Within DFT (PBEsol), iron diantimonide (FeSb2) (space group #58) (remark: doubtful) is found to have a D(E) averaged from about 0.2 eV below to about 0.2 eV above EF of 0.457 states/eV per atom.